Crystal & Space group & Functional & Result \\
\hline
uranium diarsenide (UAs2) & Pnma & r2SCAN & states at Fermi level with spin-orbit coupling 0.37 per eV per atom \\
Sc6InS4 & Cmcm & r2SCAN & colour CIELAB (L*) 76; colour CIELAB (a*) 3; colour CIELAB (b*) 15; colour CIELAB (C*) 16 \\
Sr2Cu3AgSb4 & P-4m2 & r2SCAN & electrons per atom (filled shells, Sb 5p) 4.1; band centre from the Fermi level (filled shells, Sb 5p) -3.06 eV \\
SrZn3In & I4mm & r2SCAN & colour CIELAB (L*) 85; colour CIELAB (a*) -7; colour CIELAB (b*) 13; colour CIELAB (C*) 15 \\
Mg3Co2Al7 & C2/c & r2SCAN & plasma frequency 3.06 eV; rms Fermi velocity 4.10 ×10⁵ m/s; resistivity times mean free path 23.4 ×10⁻¹⁶ Ω m²; lowest plasma frequency 2.57 eV; highest plasma frequency 3.54 eV; resistivity times mean free path along best axis 19.4 ×10⁻¹⁶ Ω m² \\
SrIn6Sn2 & P4/mmm & r2SCAN & reflectance (450 nm) 77 %; reflectance (550 nm) 76 %; reflectance (633 nm) 77 %; reflectance (650 nm) 78 % \\
Ba2Zn3Si4 & C2/m & r2SCAN & interband ε2 (0.5 eV) 42; interband ε2 (0.75 eV) 23; interband ε2 (1 eV) 20; interband ε2 (1.25 eV) 21; interband ε2 (1.5 eV) 22; interband ε2 (2 eV) 19 \\
C4H4N2O10V4Zn & Cmcm & r2SCAN+rVV10 & quadrupole coupling size (V) 8.03 MHz; highest NQR line (V) 1.69 MHz \\